Relaxed structures from a DFT study of these cases:
- N on O's site with added H near the interface of amorphous HfO2 on amorphous InGa3Zn2O8
- N on O's site near the interface of amorphous HfO2 on amorphous InGa3Zn2O8

They can include metastable forms and reference structures, such as a clean host or a free molecule. Learned potentials proposed many of the starting structures, and made any amorphous part.

A periodic cell (Ga30HHf40In10NO159Zn20, charge +1, net moment 1 μB), relaxed in r2SCAN:
261
Lattice="11 0 0 0 11 0 0 0 25.96" pbc="T T T"
O 6.31 8.403 0.005
Ga 0.887 4.843 0.189
O 0.634 1.309 0.354
Ga 1.83 9.346 0.545
O 4.534 5.736 0.728
O 4.293 10.977 0.654
O 0.543 8.055 0.829
O 10.296 5.83 0.941
O 3.466 8.451 0.905
Zn 4.789 1.875 0.98
In 9.742 2.43 1.068
O 7.723 9.954 1.33
Zn 7.304 0.844 1.715
O 1.849 5.507 1.674
O 7.191 5.852 1.712
Zn 7.095 7.965 1.778
In 9.811 9.802 1.82
O 1.063 10.36 1.932
Ga 1.412 1.283 2.105
O 6.25 2.604 2.127
Zn 5.731 4.555 2.08
Ga 4.514 9.763 2.087
O 3.17 2.009 2.162
O 0.606 3.025 2.348
Ga 0.526 6.771 2.27
O 9.042 7.766 2.332
In 3.485 6.757 2.443
O 9.366 0.856 2.456
O 8.936 3.724 2.548
Ga 8.909 5.614 2.522
Zn 2.628 3.824 2.662
O 5.247 8.065 2.847
O 5.777 0.048 2.966
O 1.728 7.851 3.158
O 4.242 4.872 3.348
O 3.366 10.151 3.486
Zn 7.588 2.857 3.606
O 10.602 5.797 3.555
Zn 4.06 1.003 3.692
Ga 1.523 9.662 3.721
Ga 0.147 4.053 3.845
O 10.316 9.631 3.982
O 1.189 0.753 4.055
O 8.194 6.035 4.297
Ga 6.75 10.632 4.447
In 10.099 0.783 4.491
O 1.883 4.238 4.537
In 9.064 7.941 4.481
Ga 5.465 7.861 4.696
O 7.109 8.871 4.684
O 3.493 6.875 4.84
O 8.029 0.951 4.906
O 10.233 2.946 4.998
O 6.605 3.561 5.052
Ga 3.446 5.023 5.106
O 3.7 1.983 5.249
Ga 7.218 5.174 5.546
O 1.617 9.309 5.582
O 5.917 6.437 5.729
O 5.877 0.22 5.959
In 1.912 1.28 5.996
Zn 5.091 2.9 6.136
Ga 2.761 8.011 6.064
O 4.567 8.671 6.319
O 9.689 7.921 6.469
O 10.845 0.324 6.556
Zn 0.002 9.317 6.647
Ga 7.478 1.091 6.732
Ga 10.428 3.39 6.764
O 4.061 4.542 6.787
Ga 4.728 10.364 7.074
O 10.511 5.17 7.17
O 1.064 2.711 7.278
O 7.906 5.162 7.293
O 3.03 0.028 7.372
Zn 5.631 7.224 7.413
O 9.101 2.239 7.494
O 6.344 2.323 7.518
Ga 9.103 6.585 7.589
O 2.048 7.412 7.656
O 8.315 10.713 7.765
Zn 0.916 5.886 8.14
Ga 9.93 0.58 8.212
O 7.378 7.581 8.29
O 5.768 10.312 8.58
In 7.825 3.553 8.675
Ga 4.039 4.689 8.67
O 0.348 9.812 8.654
Ga 7.443 9.386 8.808
O 4.557 6.646 8.915
Ga 2.162 10.364 8.862
Zn 1.683 2.66 9.009
Zn 5.445 1.528 9.063
O 3.714 2.892 9.082
O 10.19 6.893 9.182
Ga 2.833 7.408 9.395
O 5.903 4.565 9.465
O 2.337 5.475 9.51
O 3.418 9.185 9.538
O 1.865 0.794 9.929
O 7.031 2.198 10.034
O 9.457 3.92 9.989
Ga 10.71 8.662 10.012
O 9.828 0.961 10.058
O 8.91 9.199 10.134
H 5.878 3.884 10.16
In 6.343 6.662 10.227
Ga 9.698 5.667 10.515
O 6.432 8.836 10.499
O 4.74 0.703 10.61
O 1.339 7.826 10.576
Ga 4.839 9.897 10.599
O 1.297 3.165 10.816
Ga 8.216 1.286 10.992
Zn 0.444 0.435 11.134
In 3.307 2.069 11.122
N 7.984 5.783 11.265
Ga 1.931 4.916 11.373
O 3.614 4.108 11.65
O 0.061 5.32 11.686
Ga 7.884 9.216 11.684
O 0.051 9.603 11.816
O 5.123 6.633 11.917
In 10.472 3.105 12.019
O 7.561 10.967 12.157
O 4.563 9.421 12.352
O 8.455 2.326 12.503
Ga 1.161 8.086 12.466
Zn 7.835 4.311 12.586
Ga 4.82 5.017 12.626
O 2.107 6.362 12.79
O 3 1.098 12.907
O 0.155 1.265 12.891
Zn 5.722 8.076 13.133
O 7.693 8.085 13.055
O 6.116 3.897 13.263
O 10.631 7.459 13.4
Zn 10.368 10.457 13.433
O 1.168 3.722 13.453
Zn 3.472 10.302 13.563
O 9.497 4.39 13.704
Hf 0.21 5.556 13.857
O 2.158 8.697 13.986
Hf 7.39 1.001 14.082
Hf 1.814 2.009 14.19
O 4.201 5.288 14.376
Zn 9.029 7.68 14.455
O 8.826 10.783 14.622
Hf 3.162 6.981 14.659
O 4.968 7.925 14.903
O 5.71 1.914 14.978
O 0.259 10.492 15.125
O 6.172 10.516 15.207
O 8.559 2.219 15.308
Hf 5.288 3.853 15.273
O 1.617 5.782 15.314
O 3.021 10.907 15.375
O 3.169 2.897 15.493
O 10.028 5.955 15.613
O 7.056 4.961 15.704
Hf 8.932 4.205 15.805
O 0.691 1.878 15.867
O 8.065 8.014 16.041
Hf 9.95 0.831 16.08
Hf 1.559 9.454 16.16
Hf 4.726 0.594 16.296
Hf 6.198 8.771 16.36
O 2.734 7.72 16.561
O 10.992 8.096 16.783
O 10.954 4.037 16.953
Hf 0.629 6.169 17.047
Hf 1.887 2.983 17.201
O 5.271 4.01 17.262
O 4.731 9.783 17.442
O 9.937 10.398 17.524
O 5.503 7.205 17.585
O 6.051 1.169 17.72
O 8.427 4.277 17.739
Hf 9.1 8.488 17.785
O 3.519 1.775 17.864
O 9.584 1.848 17.86
Hf 6.774 5.556 17.887
O 2.077 10.147 17.893
O 2.154 4.849 17.983
O 7.345 9.577 18.018
Hf 3.682 8.067 18.41
O 1.069 1.806 18.671
O 8.216 6.817 18.659
Hf 5.285 2.774 18.898
Hf 10.099 3.64 18.871
O 10.755 5.747 18.877
O 1.7 7.538 19.01
Hf 10.179 0.463 19.238
Hf 6.577 0.006 19.355
Hf 2.708 0.484 19.352
O 6.157 4.68 19.565
O 3.871 6.402 19.633
O 10.13 8.402 19.564
O 6.992 2.076 19.86
Hf 1.812 5.636 19.912
O 4.686 0.93 20.016
O 3.465 9.429 19.998
O 8.893 4.508 20.25
O 0.83 10.745 20.198
O 8.485 10.809 20.152
O 0.76 3.928 20.317
Hf 9.469 6.473 20.441
O 9.898 2.094 20.459
O 4.159 3.43 20.459
Hf 0.924 8.744 20.534
O 6.231 9.789 20.998
O 2.39 1.584 21.153
Hf 4.754 5.316 21.212
Hf 7.636 3.306 21.31
O 0.417 6.763 21.27
O 8.085 7.677 21.322
Hf 0.594 2.322 21.524
O 2.686 5.601 21.74
Hf 8.189 9.616 21.848
Hf 4.424 9.049 21.851
Hf 4.218 2.013 22.048
O 5.327 7.188 21.999
O 10.329 9.44 21.966
O 6.642 4.906 22.059
O 2.331 8.432 22.08
O 6.234 2.151 22.514
O 9.15 5.694 22.455
O 4.24 10.957 22.52
O 4.247 3.982 22.922
O 8.711 2.826 22.955
Hf 7.274 6.676 22.958
O 0.492 3.488 23.128
Hf 1.67 6.766 23.076
O 0.463 0.941 23.22
O 7.268 8.702 23.514
O 8.733 10.762 23.508
Hf 10.731 10.158 23.774
Hf 9.668 4.389 23.891
O 3.193 1.708 24.029
O 0.388 8.201 23.979
O 4.302 8.912 24.002
Hf 7.118 2.198 24.407
O 3.131 6.362 24.403
O 0.346 5.787 24.505
O 5.825 5.972 24.477
Hf 3.945 10.847 24.554
O 6.088 0.303 24.677
Hf 1.285 2.184 24.658
O 8.523 6.527 24.727
Hf 4.161 4.486 24.813
O 1.93 10.278 24.939
O 8.064 3.901 25.106
Hf 7.535 9.975 25.162
O 5.442 3 25.406
Hf 10.225 7.348 25.391
Hf 4.667 7.46 25.356
O 10.701 3.492 25.523
O 2.354 3.817 25.486
O 9.641 9.405 25.516
Zn 7.225 5.468 25.814
O 8.222 1.245 25.875

A periodic cell (Ga30HHf40In10NO159Zn20), relaxed in r2SCAN:
261
Lattice="11 0 0 0 11 0 0 0 25.96" pbc="T T T"
Ga 0.864 4.829 0.197
O 0.629 1.317 0.371
Ga 1.823 9.339 0.551
O 4.524 5.729 0.711
O 4.301 10.969 0.651
O 0.552 8.027 0.797
O 10.276 5.817 0.943
O 3.464 8.444 0.903
Zn 4.777 1.872 0.989
In 9.732 2.426 1.088
O 7.695 9.955 1.314
Zn 7.285 0.842 1.718
O 1.841 5.498 1.669
O 7.185 5.85 1.712
Zn 7.089 7.961 1.785
In 9.787 9.809 1.827
O 1.035 10.349 1.925
Ga 1.401 1.282 2.127
O 6.239 2.591 2.13
Zn 5.749 4.543 2.122
Ga 4.518 9.76 2.091
O 3.159 2.008 2.162
Ga 0.514 6.761 2.261
O 9.045 7.775 2.321
O 0.594 3.029 2.366
O 9.343 0.85 2.465
O 8.891 3.704 2.547
Ga 8.896 5.587 2.541
In 3.478 6.754 2.453
Zn 2.639 3.824 2.682
O 5.25 8.062 2.846
O 5.774 0.04 2.991
O 1.713 7.845 3.146
O 4.248 4.883 3.349
O 10.595 5.784 3.549
O 3.343 10.152 3.458
Zn 7.582 2.817 3.645
Zn 4.051 0.99 3.702
Ga 1.504 9.654 3.724
Ga 0.179 4.059 3.883
O 10.313 9.636 3.977
O 1.18 0.749 4.053
O 8.181 6.037 4.297
In 10.091 0.784 4.512
O 1.913 4.268 4.541
In 9.073 7.936 4.485
Ga 6.762 10.652 4.48
Ga 5.486 7.853 4.7
O 7.122 8.882 4.671
O 3.507 6.888 4.836
O 8.02 1.002 4.92
O 10.256 2.946 5.016
O 6.573 3.584 5.037
Ga 3.484 5.038 5.138
O 3.677 1.983 5.24
Ga 7.247 5.161 5.59
O 1.635 9.309 5.579
O 5.926 6.421 5.731
O 5.891 0.249 5.981
In 1.907 1.258 6.018
Zn 5.074 2.891 6.141
Ga 2.789 8.021 6.082
O 4.598 8.687 6.302
O 9.754 7.896 6.439
O 10.846 0.327 6.553
Zn 0.028 9.317 6.674
Ga 7.474 1.143 6.789
Ga 10.43 3.397 6.792
O 4.067 4.521 6.814
O 10.615 5.168 7.141
Ga 4.77 10.365 7.097
O 1.052 2.663 7.324
O 8.011 5.105 7.291
O 3.074 0.029 7.367
Zn 5.674 7.247 7.412
O 9.09 2.297 7.531
O 6.3 2.359 7.54
Ga 9.18 6.554 7.566
O 2.111 7.398 7.669
O 8.352 10.709 7.691
Ga 9.916 0.649 8.196
Zn 1.006 5.848 8.167
O 7.44 7.598 8.213
O 0.49 9.768 8.613
O 5.792 10.296 8.608
Ga 4.26 4.652 8.724
In 7.719 3.529 8.838
Ga 7.512 9.392 8.796
O 4.596 6.665 8.894
Ga 2.249 10.346 8.869
Zn 1.772 2.652 9.029
O 10.307 6.856 9.128
Zn 5.493 1.558 9.166
O 3.78 2.875 9.155
Ga 2.905 7.39 9.411
O 6.013 4.603 9.51
O 2.421 5.445 9.542
O 3.492 9.177 9.561
O 7.342 1.678 9.77
Ga 10.816 8.648 9.944
O 1.998 0.773 9.952
O 10.009 0.969 10.027
O 9.032 9.191 9.995
In 6.431 6.588 10.14
O 9.193 4.075 10.264
O 6.521 8.819 10.498
Ga 9.676 5.835 10.572
O 1.406 7.786 10.593
Ga 4.953 9.895 10.577
O 4.889 0.719 10.771
O 1.237 3.13 10.82
Ga 8.36 0.921 11.004
Zn 0.557 0.406 11.133
In 3.344 2.005 11.189
Ga 1.909 4.854 11.312
N 8.211 6.669 11.384
Ga 8.099 8.661 11.585
O 0.079 5.323 11.681
O 3.539 4.013 11.796
O 5.149 6.634 11.848
O 0.111 9.574 11.8
In 10.257 3.119 11.941
O 8.147 10.518 12.211
O 4.584 9.424 12.326
O 8.301 2.044 12.509
Ga 4.83 5.006 12.518
Ga 1.152 8.076 12.475
Zn 7.905 5.257 12.697
O 10.959 1.28 12.79
O 2.106 6.316 12.837
O 2.814 0.947 12.899
Zn 5.606 8.036 13.117
O 6.378 4.252 13.158
Zn 10.12 10.48 13.287
O 10.625 7.439 13.431
O 1.035 3.603 13.546
O 7.596 8.314 13.456
O 9.429 4.436 13.638
Zn 3.487 10.233 13.57
Hf 0.273 5.495 13.822
H 7.625 9.179 13.902
O 2.15 8.643 14.012
Hf 7.439 1.042 14.051
Hf 1.54 1.8 14.153
O 4.241 5.245 14.348
Hf 3.158 6.932 14.684
O 5.735 2.073 14.761
Zn 9.251 7.611 14.759
O 8.759 10.72 14.775
O 4.929 7.932 14.934
O 0.358 10.678 14.948
Hf 5.613 4.048 15.132
O 6.028 10.613 15.226
O 8.549 2.225 15.305
O 1.646 5.703 15.35
O 3.151 10.686 15.445
O 3.076 2.5 15.484
O 10.091 5.931 15.597
O 7.234 5.117 15.665
Hf 9.059 4.171 15.833
O 0.529 1.95 15.914
Hf 9.899 0.797 16.115
Hf 4.588 0.946 16.117
O 7.983 8.007 16.109
Hf 1.524 9.486 16.095
Hf 6.121 8.897 16.408
O 2.667 7.71 16.576
O 10.923 8.104 16.661
O 10.935 4.074 16.98
O 5.351 3.994 17.117
Hf 0.683 6.214 17.071
Hf 1.846 2.973 17.156
O 10.053 10.375 17.528
O 5.939 1.214 17.616
O 5.463 7.204 17.554
O 8.417 4.274 17.714
Hf 9.082 8.512 17.792
O 4.828 9.754 17.794
O 2.052 10.158 17.845
O 3.472 1.847 17.892
O 9.499 1.825 17.886
Hf 6.789 5.624 17.854
O 7.406 9.672 17.948
O 2.156 4.835 17.997
Hf 3.652 8.082 18.413
O 1.021 1.846 18.65
O 8.207 6.842 18.672
Hf 5.249 2.825 18.835
Hf 10.076 3.632 18.883
O 10.731 5.745 18.867
O 1.633 7.51 18.955
Hf 10.071 0.442 19.271
Hf 2.642 0.496 19.32
Hf 6.409 10.973 19.251
O 6.068 4.747 19.479
O 10.127 8.412 19.551
O 3.824 6.456 19.668
O 6.908 2.079 19.803
Hf 1.778 5.625 19.916
O 4.613 0.925 19.988
O 3.241 9.417 20.053
O 8.363 10.805 20.123
O 8.844 4.51 20.23
O 0.764 10.774 20.182
O 0.704 3.93 20.339
O 4.147 3.435 20.441
Hf 9.461 6.474 20.441
O 9.835 2.094 20.479
Hf 0.952 8.761 20.513
O 6.133 9.742 20.928
O 2.351 1.595 21.146
Hf 4.732 5.315 21.199
Hf 7.62 3.252 21.289
O 0.408 6.777 21.251
O 8.053 7.669 21.302
Hf 0.552 2.306 21.533
O 2.652 5.58 21.742
Hf 8.107 9.61 21.811
Hf 4.357 9.034 21.856
O 10.268 9.458 21.926
Hf 4.193 2.005 22.019
O 6.638 4.886 21.998
O 5.294 7.174 22.007
O 2.281 8.423 22.131
O 9.145 5.693 22.443
O 6.218 2.129 22.491
O 4.21 10.949 22.509
O 8.69 2.816 22.948
O 4.24 3.971 22.91
Hf 7.247 6.659 22.942
O 0.467 3.475 23.131
Hf 1.63 6.744 23.081
O 0.424 0.926 23.224
O 7.224 8.686 23.491
O 8.676 10.749 23.482
Hf 10.665 10.14 23.74
Hf 9.639 4.387 23.892
O 0.318 8.185 23.95
O 3.166 1.701 24.014
O 4.286 8.909 23.999
Hf 7.098 2.185 24.401
O 3.108 6.356 24.394
O 0.316 5.776 24.511
O 5.806 5.955 24.456
Hf 3.924 10.845 24.553
O 6.068 0.292 24.662
Hf 1.263 2.169 24.662
O 8.499 6.51 24.712
Hf 4.143 4.473 24.806
O 1.924 10.271 24.944
O 8.024 3.903 25.084
Hf 7.501 9.957 25.152
O 5.417 2.982 25.394
Hf 10.194 7.344 25.396
Hf 4.647 7.446 25.353
O 10.67 3.481 25.521
O 2.328 3.81 25.471
O 9.605 9.397 25.503
Zn 7.194 5.467 25.816
O 8.205 1.247 25.866
O 6.305 8.373 25.954

A periodic cell (Ga30HHf40In10NO159Zn20), relaxed in r2SCAN:
261
Lattice="11 0 0 0 11 0 0 0 25.96" pbc="T T T"
O 6.287 8.394 0.003
Ga 0.864 4.843 0.186
O 0.631 1.327 0.373
Ga 1.818 9.358 0.546
O 4.285 10.973 0.65
O 4.525 5.737 0.714
O 0.505 8.083 0.828
O 10.282 5.834 0.939
O 3.449 8.446 0.899
Zn 4.781 1.871 0.986
In 9.744 2.426 1.089
O 7.712 9.952 1.317
Zn 7.299 0.842 1.712
O 1.839 5.508 1.662
O 7.185 5.848 1.717
Zn 7.089 7.963 1.778
In 9.803 9.794 1.817
O 1.061 10.368 1.935
Ga 1.412 1.284 2.128
O 6.244 2.593 2.131
Zn 5.741 4.543 2.092
Ga 4.514 9.757 2.081
O 3.167 2.008 2.168
Ga 0.516 6.769 2.259
O 9.032 7.761 2.332
O 0.604 3.026 2.374
In 3.482 6.747 2.446
O 9.359 0.842 2.459
O 8.908 3.71 2.549
Ga 8.899 5.596 2.541
Zn 2.632 3.824 2.676
O 5.252 8.057 2.833
O 5.781 0.035 2.965
O 1.723 7.845 3.141
O 4.252 4.86 3.341
O 10.603 5.785 3.547
O 3.361 10.146 3.47
Zn 7.582 2.831 3.629
Zn 4.061 0.988 3.703
Ga 1.521 9.651 3.725
Ga 0.175 4.057 3.885
O 10.326 9.623 3.965
O 1.19 0.741 4.072
O 8.203 6.016 4.318
Ga 6.77 10.626 4.443
In 10.099 0.763 4.502
O 1.911 4.261 4.545
In 9.085 7.926 4.487
Ga 5.496 7.824 4.679
O 7.127 8.861 4.668
O 3.518 6.866 4.816
O 8.028 0.969 4.905
O 10.263 2.924 5.013
O 6.623 3.539 5.084
Ga 3.494 5.016 5.128
O 3.679 1.983 5.241
Ga 7.272 5.138 5.608
O 1.649 9.284 5.575
O 5.923 6.376 5.701
O 5.865 0.248 5.92
In 1.911 1.262 6.026
Zn 5.078 2.882 6.146
Ga 2.804 7.995 6.065
O 4.612 8.666 6.277
O 9.779 7.884 6.434
O 10.841 0.293 6.567
Ga 7.43 1.13 6.741
Zn 0.064 9.289 6.692
Ga 10.429 3.386 6.783
O 4.062 4.496 6.811
Ga 4.754 10.359 7.039
O 10.649 5.157 7.089
O 1.035 2.639 7.346
O 8.034 5.093 7.319
O 3.071 0.013 7.357
Zn 5.683 7.219 7.37
O 9.077 2.299 7.525
Ga 9.226 6.529 7.546
O 6.293 2.327 7.556
O 2.182 7.332 7.656
O 8.302 10.7 7.656
Ga 9.859 0.665 8.133
Zn 1.083 5.777 8.102
O 7.444 7.607 8.158
O 0.607 9.62 8.6
O 5.752 10.313 8.562
Ga 4.255 4.591 8.722
Ga 7.425 9.383 8.721
In 7.71 3.483 8.866
O 4.637 6.63 8.862
Ga 2.303 10.315 8.882
Zn 1.766 2.625 9.051
O 10.393 6.782 9.098
Zn 5.476 1.501 9.169
O 3.78 2.815 9.156
Ga 2.973 7.342 9.406
O 6.004 4.548 9.508
O 2.468 5.37 9.512
O 3.531 9.143 9.602
O 7.333 1.626 9.801
O 1.981 0.744 9.941
Ga 10.987 8.476 9.911
O 9.15 9.149 9.865
O 9.91 0.655 9.993
H 9.429 10.094 10.031
In 6.429 6.549 10.093
O 9.294 3.921 10.222
Ga 9.723 5.696 10.503
O 6.595 8.859 10.453
O 1.52 7.649 10.624
Ga 4.974 9.864 10.632
O 4.87 0.688 10.789
O 1.265 3.088 10.857
Zn 0.557 0.374 11.129
Ga 8.286 0.876 11.087
N 8.269 6.62 11.147
In 3.328 1.99 11.213
Ga 1.92 4.827 11.305
O 0.097 5.296 11.686
Ga 8.091 8.51 11.654
O 0.162 9.498 11.712
O 3.556 4.008 11.822
O 5.126 6.671 11.79
In 10.199 3.135 12.075
O 8.31 10.33 12.165
O 4.699 9.433 12.397
Ga 4.845 5.047 12.5
Ga 1.173 8.052 12.492
O 8.209 1.93 12.591
O 10.899 1.237 12.742
Zn 7.871 5.66 12.834
O 2.772 0.911 12.902
O 2.099 6.295 12.878
O 6.432 4.412 13.178
Zn 5.694 8.015 13.185
Zn 10.074 10.426 13.281
O 10.627 7.457 13.437
O 7.614 7.81 13.368
O 0.892 3.543 13.619
O 9.364 4.531 13.637
Zn 3.526 10.224 13.589
Hf 0.266 5.519 13.843
O 2.163 8.66 14.011
Hf 7.375 1.036 14.207
Hf 1.475 1.713 14.18
O 4.241 5.284 14.343
Hf 3.155 6.954 14.707
Zn 9.099 7.636 14.67
O 5.686 2.153 14.787
O 8.751 10.751 14.843
O 0.364 10.727 14.9
O 4.909 7.978 14.968
Hf 5.65 4.136 15.119
O 5.981 10.686 15.256
O 8.506 2.274 15.368
O 1.642 5.713 15.372
O 3.13 10.722 15.447
O 2.999 2.497 15.474
O 10.084 5.991 15.605
O 7.246 5.208 15.7
Hf 9.053 4.233 15.842
O 0.5 1.949 15.96
Hf 4.522 1.029 16.127
O 7.957 8.02 16.15
Hf 1.503 9.518 16.107
Hf 9.872 0.83 16.159
Hf 6.13 8.943 16.409
O 2.65 7.75 16.588
O 10.933 8.149 16.686
O 10.915 4.102 16.983
O 5.346 4.05 17.106
Hf 0.669 6.256 17.076
Hf 1.818 3.013 17.154
O 10.104 10.406 17.548
O 5.91 1.265 17.611
O 5.459 7.255 17.566
O 8.412 4.313 17.726
Hf 9.09 8.549 17.783
O 4.855 9.785 17.849
O 2.062 10.198 17.844
O 9.463 1.841 17.927
O 3.454 1.901 17.893
Hf 6.791 5.684 17.859
O 7.435 9.753 17.925
O 2.141 4.87 18.006
Hf 3.651 8.123 18.421
O 1.008 1.896 18.669
O 8.209 6.89 18.687
Hf 5.245 2.878 18.825
Hf 10.063 3.659 18.892
O 10.723 5.777 18.872
O 1.626 7.546 18.966
Hf 6.381 0.001 19.235
Hf 2.626 0.538 19.326
Hf 10.044 0.459 19.303
O 6.055 4.795 19.477
O 10.119 8.451 19.56
O 3.818 6.499 19.676
O 6.891 2.118 19.801
Hf 1.77 5.657 19.917
O 4.596 0.961 19.988
O 3.221 9.455 20.063
O 8.333 10.837 20.141
O 8.836 4.541 20.24
O 0.756 10.81 20.193
O 4.141 3.467 20.438
O 0.687 3.969 20.354
Hf 9.456 6.508 20.446
O 9.821 2.123 20.497
Hf 0.948 8.793 20.518
O 6.115 9.76 20.917
O 2.346 1.625 21.157
Hf 4.729 5.343 21.194
Hf 7.619 3.27 21.291
O 0.401 6.809 21.258
O 8.045 7.692 21.314
Hf 0.547 2.336 21.533
O 2.648 5.604 21.743
Hf 8.082 9.634 21.814
Hf 4.349 9.056 21.854
O 10.251 9.485 21.929
Hf 4.195 2.028 22.011
O 6.634 4.906 21.999
O 5.288 7.196 22.015
O 2.276 8.447 22.136
O 6.219 2.147 22.497
O 9.139 5.717 22.458
O 4.212 10.971 22.509
O 4.238 3.989 22.907
Hf 7.238 6.677 22.947
O 8.69 2.828 22.952
O 0.469 3.495 23.138
Hf 1.627 6.767 23.078
O 0.412 0.948 23.226
O 7.199 8.709 23.494
O 8.656 10.773 23.485
Hf 10.65 10.163 23.738
Hf 9.64 4.396 23.889
O 3.166 1.721 24.016
O 0.319 8.209 23.955
O 4.276 8.927 23.999
Hf 7.1 2.201 24.403
O 3.099 6.367 24.399
O 0.312 5.796 24.509
O 5.799 5.97 24.459
Hf 3.92 10.864 24.55
O 6.063 0.313 24.677
Hf 1.263 2.179 24.662
O 8.483 6.556 24.726
Hf 4.14 4.484 24.802
O 1.92 10.293 24.943
O 8.02 3.927 25.077
Hf 7.494 9.967 25.153
Hf 4.637 7.461 25.345
O 5.418 2.998 25.401
Hf 10.19 7.359 25.391
O 10.668 3.494 25.524
O 2.327 3.821 25.472
O 9.594 9.414 25.492
Zn 7.191 5.486 25.816
O 8.208 1.266 25.873
